## Cs2ZnBr4 (Pnma)
SevenNet-0 (machine-learned potential) results
E$_{form}$: -1.6 eV/atom

## Al$_{2}$In$_{3}$GaSe$_{6}$, ultrathin sheet
PBE+D3(BJ) results
remark: doubtful: it includes the strain energy of another functional's geometry
mixing energy relative to isostructural In$_{5}$GaSe$_{6}$ and Al$_{5}$GaSe$_{6}$ sheets: -6.556 meV atom⁻¹

## Mg$_{2}$SnSiN$_{4}$ (I$\bar{4}$)
DFT (PBE) results
unit-cell parameter a: 4.738 Å
unit-cell edge length c: 8.889 Å
calculated density: 4.184 g/cm^3
average nearest-neighbor distance: 1.897 Å
closest atom–atom distance: 1.775 Å

## TiNbO4 (Cmmm), (010) surface, 3.4 Å film
DFT (PBE) results
workfunction: 5.2 eV